Computed values

Formula  Case  Theory  Remark  Molecular adsorption energy (negative if bound) [eV]
a-SiO2 (4.1 OH/nm²)  WF6 adsorbed on a full inhibitor layer of acetic acid (bound by AcOH + OH* → C2H3O2* + H2O; 3.4 per nm²), less one molecule per cell,, 1.45 nm² supercell  r2SCAN+rVV10  not checked against measurements; one patch of a glass that a learned potential made; the slab has a lower form  -0.40